crystal & theory & result \\
\hline
Fm-3m SnTe(100) on P4mm BaTiO3(100) & r²SCAN+rVV10 with HSE06 band edges & valence offset (film less substrate) 3.55 eV; conduction offset (film less substrate) 0.524 eV \\
TiB (001)/Ca$_4$Al$_6$O$_{13}$ (100) & r²SCAN+rVV10 & shortest distance across 1.88 Å; interface dipole 2.40 eV \\